When the (Hf_Si + Cuᵢ) complex in alpha-quartz silica (No. 154) (charge +2, spin 1/2, about C1 symmetry, nucleus: O with 2 Si at 1.62 to 1.65 Å, 2.61 Å from the atom with the most spin) is calculated with HSE06, the p-orbital spin population in the atom's PAW sphere is 0.009 electrons.
We ran HSE06 on the point defect Al_Ge in hexagonal germanium dioxide (charge +1, spin 1, about C2 symmetry, nucleus: O with 1 Al at 1.84 Å and 1 Ge at 1.86 Å, with the most spin, mean of 2 alike) and found that its p-orbital spin population in the atom's PAW sphere is 0.690 electrons.
When the (Ga_Al + La_Al) complex in alpha-alumina (No. 167) (charge +2, spin 1, about C1 symmetry, nucleus: O with 4 Al at 1.85 to 2.00 Å, 2.51 Å from the atom with the most spin) is calculated with HSE06, the p-orbital spin population in the atom's PAW sphere is 0.047 electrons.
When Li on Ga's site next to interstitial Li in wurtzite GaN (P63mc) (charge 0, spin 1/2, about Cs symmetry, nucleus: Li with 3 N at 1.96 to 2.05 Å, 1 Li at 2.03 Å and 4 Ga at 2.43 to 2.62 Å, part of the defect, 1.96 Å from the atom with the most spin) is calculated with HSE06, the p-orbital spin population in the atom's PAW sphere is 0.004 electrons.
When the point defect Mn_Sn in rutile tin dioxide (charge 0, spin 3/2, about D2h symmetry, nucleus: O with 1 Mn at 1.94 Å and 2 Sn at 2.08 to 2.09 Å, 1.94 Å from the atom with the most spin, mean of 4 alike) is calculated with HSE06, the p-orbital spin population in the atom's PAW sphere is -0.023 electrons.
When the (Al_La + Al_La) complex in A-type lanthanum oxide (charge +1, spin 1/2, about C1 symmetry, nucleus: O with 1 Al at 1.77 Å and 3 La at 2.53 to 2.66 Å, 3.04 Å from the atom with the most spin, mean of 2 alike) is calculated with HSE06, the p-orbital spin population in the atom's PAW sphere is 0.025 electrons.
We ran HSE06 on the (Ca_Zr + F_O) complex in monoclinic zirconia (No. 14) (charge 0, spin 1/2, on the O site with 3 Zr at a mean 2.09 Å, about C1 symmetry, nucleus: O with 2 Zr at 2.06 to 2.14 Å, 1 O at 2.13 Å and 1 Ca at 2.36 Å, with the most spin) (remark: this charge is never the stable one) and found that its p-orbital spin population in the atom's PAW sphere is 0.518 electrons.
We ran HSE06 on the (La_Hf + v_O) complex in zircon-type hafnium silicate (charge +2, spin 1/2, about C1 symmetry, nucleus: O with 1 Si at 1.64 Å and 2 Hf at 2.11 to 2.26 Å, 2.68 Å from the atom with the most spin) (remark: the defect's images may have set the spin's place) and found that its p-orbital spin population in the atom's PAW sphere is 0.011 electrons.